First-principles data

* TaWO4 [P-421m, no. 113], uniaxial strain ε = -1.5% along [100]: PET-OMat-S (machine-learned potential) energy relative to the unstrained cell 1.080 meV/atom, uniaxial stress, positive in tension -1.767 GPa
* Ni3Au3Sn2 [Amm2, no. 38], in the Ni3Cu3Sn2 lattice: r2SCAN theoretical band gap 0.0 eV
* Ge4S2SeTe [I-4m2, no. 119], at a pressure of 2 GPa: PBE lattice constant a 5.614 Å, lattice constant c 11.13 Å, density 5.312 g/cm³, mean distance to the nearest neighbour 2.697 Å, shortest distance from Se to its first shell of neighbours 2.812 Å, longest distance from Se to its first shell of neighbours 2.872 Å
* Y3TiO6 [Cm, no. 8]: PBE magnetic moment 0.1 μB per atom
* Sr2RuSnO6 [C2/m, no. 12]: revPBE theoretical band gap 0.0 eV
* HfCrCN [P3m1, no. 156]: PBE formation energy -0.4 eV per atom
* SiAsCl [Ima2, no. 46]: PBE+D3(BJ) (remark: without LO-TO splitting) highest zone-center phonon 500 cm⁻¹
* NbS2 [R-3m, no. 166]: GFN1-xTB (tight binding) theoretical band gap 0.0 eV; vs experiment: NbS2 (2H, P63/mmc): band gap 0 eV (a metal, no gap)